Within DFT-r2SCAN, K₂LiSbO₄ (I4̄) is found to have a m_h* (ab plane) of 9.2 m₀ and a c-axis hole mass m_h,c of 19 m₀.
C₁₄H₁₅NO₃ (P2₁) was studied in r2SCAN+rVV10, where its rate of change of the band gap with pressure equals -110 meV/GPa, its theoretical band-gap deformation potential dE_g/d ln V equals 1.23 eV, its theoretical V(∂E_g^dir/∂V) equals 1.07 eV and its incompressibility K equals 11.2 GPa.